Computed values

Hf2CoPt3Si4 (C222) by DFT-PBEsol → density 12.30 g/cm³, mean distance to the nearest neighbour 2.430 Å, lattice constant a 5.470 Å, lattice constant b 10.06 Å, lattice constant c 5.465 Å, mean distance from the Pt site to its 4 nearest neighbours 2.415 Å
Sn2GeSi (Pmm2), +1% biaxial strain in the (001) plane by DFT-PBE → lowest optical phonon at the zone centre (negative if imaginary) 59.37 cm⁻¹
Ir4SiGe (P-6m2) by MACE-MPA-0 (machine-learned potential) → energy of formation -0.14 eV per atom
aluminum tantalum sulfide AlTaS₄ (Cmmm), -2% uniaxial strain parallel to [100] by MACE-MPA-0 (machine-learned potential) → volume 20.2 Å³ per atom